First-principles data

- CuCN (R3m): rev-vdW-DF2 calculated direct band gap 2.604 eV
- Pb2BiTaO6 (lead bismuth tantalum oxide) (P4/mmm, no. 123), P = 2 GPa: DFT (PBEsol) density of states within about 0.2 eV of the Fermi energy 0.207 states/eV per atom